transition-state theory on HSE06-D3(BJ)//r2SCAN+rVV10 run on aminated m-HfO2(001) with 3.8 bridging NH2/nm² and 3.8 bridging OH/nm², HfCl4 adsorbed on a full inhibitor layer of aniline (bound by aniline + NH2* → C6H6N* + NH3; 3.8 per nm²), less one molecule per cell,, 10 Pa gas pressure, 1.06 nm² cell (remark: not checked against measurements; the slab has a lower form; with estimated vibrations) finished: log10 of the equilibrium fractional coverage by the intact molecule, ignoring reactions (250 °C) = 0.0